DFT results

Q: What does r²SCAN give for the (101̄) surface plane of Rb₃Er₂SbS₆ [No. 12]?
A: The surface energy is 0.30 J/m2.

Q: What does r²SCAN give for CuAsTe [No. 62]?
A: The energy of formation is -0.07 eV/atom.